bare Ir(111), O atom (in CO; bonded to C) of the adsorbed product of the step Ni(CO)4 → Ni(CO)3* + CO*, coverage 0.98 per nm² | r²SCAN ΔSCF on r²SCAN+rVV10 geometries (remark: its lab check passed, but had no case like this; the product may have lower forms) | O 1s core-level binding energy (CLBE, Fermi-level reference, aligned to one measured peak) 532.09 eV
(101) surface of α-cristobalite SiO2 with a single-silanol density of 4.9 nm⁻², surface O atom (bonded to Si, and to Ge of the adsorbate; 0.3 Å below the adsorbate-free surface's top heavy atom) beside the adsorbed product of the step O-GeCl3* + Sb(SiMe3)3 → O-GeCl2(Sb(SiMe3)2)* + SiMe3Cl (earlier: GeCl4 binds at O-H and loses Cl as HCl), adsorbed at an areal density of 0.61/nm² | PBEsol ΔSCF on r²SCAN+rVV10 geometries (remark: its lab check passed, but had no case like this; the product may have lower forms; less sure, as electrons probably drifted into a level that the hole pulls down) | O 1s BE (vs. E_vac of the adsorbate-free surface, one-point calibration to experiment) 537.34 eV | O 1s core-level shift with respect to the substrate line -0.61 eV
hydroxyl-terminated wurtzite ZnO(0001) with bridging OH at a surface density of 5.6 nm⁻², surface O atom (bonded to H and Zn, and to Ga of the adsorbate; 0.5 Å above the adsorbate-free surface's top heavy atom) beside the adsorbed product of the step O-GaMe2* + H2O → O-GaMe(OH)* + CH4 (earlier: GaMe3 binds at O-H and loses Me as CH4), adsorbed at an areal density of 0.92/nm² | PBEsol ΔSCF on r²SCAN+rVV10 geometries (remark: its lab check passed, but had no case like this; the slab has an unscreened polarization field; the slab's own field lowers the top's lines by roughly 0.2 eV against the substrate's; the product may have lower forms) | O 1s BE (vs. E_vac of the adsorbate-free surface, one-point calibration to experiment) 534.92 eV | O 1s core-level shift with respect to the substrate line 1.40 eV
amorphous InGaZnO4 surface at a coverage of 6.9 OH per nm², surface O atom (bonded to Ga, and to Si of the adsorbate; 0.9 Å below the adsorbate-free surface's top heavy atom) beside the adsorbed product of the step O-Si(OEt)3* + H2O → O-Si(OH)(OEt)2* + EtOH (earlier: Si(OEt)4 binds at O-H and loses OEt as EtOH), adsorbed at an areal density of 0.86/nm² | HSE06 ΔSCF on r²SCAN+rVV10 geometries (remark: its lab check passed, but had no case like this; one small patch, and a learned potential made the glass; the surface is metastable, as it has a lower form; the product may have lower forms) | O 1s BE (vs. E_vac of the adsorbate-free surface, one-point calibration to experiment) 535.36 eV | O 1s core-level shift with respect to the substrate line 0.82 eV
hydroxylated monoclinic HfO2(-111), with 2.3 terminal OH and 2.3 bridging OH per nm², surface O atom (bonded to H and Hf, and to Hf of the adsorbate; accepting an H bond from O; 0.1 Å above the adsorbate-free surface's top heavy atom) beside intact adsorbed Hf(OiPr)4, coverage 0.57 per nm² | PBEsol ΔSCF on r²SCAN+rVV10 geometries (remark: its lab check passed, but had no case like this) | O 1s BE (vs. E_vac of the adsorbate-free surface, one-point calibration to experiment) 536.75 eV | O 1s core-level shift with respect to the substrate line 1.41 eV
α-Al2O3 (0001) (hydroxylated, bridging OH: 15.3 nm⁻²), surface O atom (bonded to 2 Al, and to Cu of the adsorbate; accepting an H bond from O; 0.1 Å below the adsorbate-free surface's top heavy atom) beside the adsorbed product of the step O-H* + [Cu(iPr-amd)]2 → O-Cu2(iPr-amd)* + HiPr-amd (iPr-amd = N,N'-diisopropylacetamidinato), adsorbed at an areal density of 0.73/nm² | PBEsol ΔSCF on r²SCAN+rVV10 geometries (remark: its lab check passed, but had no case like this; the product may have lower forms) | O 1s BE (vs. E_vac of the adsorbate-free surface, one-point calibration to experiment) 533.62 eV | O 1s core-level shift with respect to the substrate line -0.72 eV
Si0.5Ge0.5(100), with OH on each dimer's Si and H on its Ge, on alternate sides of the row, surface O atom (bonded to H, and to Al of the adsorbate; accepting an H bond from O; 0.6 Å above the adsorbate-free surface's top heavy atom) beside reacted AlMe3 (split into C2H7AlO (with OH from the slab, with no bond to the surface) and CH3 (on Si)), coverage 0.82 per nm² | r²SCAN ΔSCF on r²SCAN+rVV10 geometries (remark: its lab check passed, but had no case like this; one random arrangement of the alloy; other products may be lower) | O 1s BE (vs. E_vac of the adsorbate-free surface, one-point calibration to experiment) 536.30 eV
bare Ge(100) in the p(2×2) buckled-dimer reconstruction, O atom (bonded to 2 Ge of the surface) of adsorbed atomic O, adsorbed at an areal density of 0.78/nm² | HSE06 ΔSCF on r²SCAN+rVV10 geometries (remark: a bond of the surface opens) | O 1s BE (vs. E_vac of the adsorbate-free surface, one-point calibration to experiment) 534.66 eV
amorphous Ta2O5 surface at a coverage of 4.7 OH per nm², surface O atom (bonded to H and Ta, and to Hf of the adsorbate; 1.9 Å below the adsorbate-free surface's top heavy atom) beside intact adsorbed HfCl4, adsorbed at an areal density of 0.79/nm² | PBEsol ΔSCF on r²SCAN+rVV10 geometries (remark: its lab check passed, but had no case like this; one small patch, and a learned potential made the glass; the surface is metastable, as it has a lower form) | O 1s BE (vs. E_vac of the adsorbate-free surface, one-point calibration to experiment) 536.59 eV | O 1s core-level shift with respect to the substrate line 1.25 eV